crystal & space group & case & theory & remark & result \\
\hline
tetragonal tantalum sulfide (Ta2S) & P4/nmm & 2D slab, 2 ML & DFT-LDA & - & mean density of states in a window of roughly ±0.2 eV centred on E_F 0.591 states/eV per atom \\
monoclinic Pt4CuSn intermetallic & C2/m & (1 0 0) facet, 4.4 Å thick & r2SCAN+D3(BJ) & - & work function Φ 5.1 eV \\
Mg2Cd2Se3Te & R3m & (11-20) surface, 8.7 Å film & r2SCAN+D3(BJ)-ATM & - & E_vac − E_CBM 3.7 eV \\
9R-BaRuO3 & R-3m & As substituting for O (site 1 of 2), 1 in 18 & r2SCAN meta-GGA & doubtful: this method may have relaxed the cell to another structure than the given one & mean density of states in a window of roughly ±0.4 eV centred on E_F 0.580 states/eV per atom \\